{"formula": "ScTiCu4Al2", "sg": "I41/amd", "xc": "r2SCAN", "ρ × λ (worst axis) [×10⁻¹⁶ Ω m²]": 18.5}
{"formula": "CaYRh2Zn", "sg": "#44", "xc": "r2SCAN", "ρ × λ (worst axis) [×10⁻¹⁶ Ω m²]": 21.0}
{"formula": "LaMnIn4", "sg": "#51", "xc": "r2SCAN", "ρ × λ (worst axis) [×10⁻¹⁶ Ω m²]": 54.9}
{"formula": "Ca3Rh2Ge7", "sg": "#65", "xc": "r2SCAN", "ρ × λ (worst axis) [×10⁻¹⁶ Ω m²]": 48.3}
{"formula": "AgPdTe", "sg": "#129", "xc": "r2SCAN", "ρ × λ (worst axis) [×10⁻¹⁶ Ω m²]": 15.6}
{"formula": "LiSr4Tl3", "sg": "#166", "xc": "r2SCAN", "ρ × λ (worst axis) [×10⁻¹⁶ Ω m²]": 29.1, "current spin polarization [%]": -71}
{"formula": "Cu2CoFe3(PO4)6", "sg": "#1", "xc": "r²SCAN+U", "ρ × λ (worst axis) [×10⁻¹⁶ Ω m²]": 357, "current spin polarization [%]": 91}
{"formula": "CeU2O6", "sg": "#71", "xc": "r²SCAN+U", "ρ × λ (worst axis) [×10⁻¹⁶ Ω m²]": 226, "current spin polarization [%]": 100}